First-principles data

Q: What does LAK on r²SCAN geometries give for an O atom (bonded to 1 In, 1 Ga and 1 Zn; 3.63 Å from the defect) at interstitial H (charge -1; as H on metal; nearest metals Zn at 1.7 Å, Ga at 1.8 Å, Zn at 2.7 Å, Ga at 2.9 Å and Zn at 3.0 Å) in amorphous InGaZnO4 (remark: such values missed their lab check; a learned potential made the glass; usually not the lowest form at this charge; the sign means little, as η is near 1)?
A: The nuclear quadrupole coupling constant C_Q of ¹⁷O is -5.05 MHz.